Compound  Symmetry  Case  Method  Volume per atom [Å³ per atom]
Fe₂CuBe₂Al  #123  no spin  r2SCAN  10.0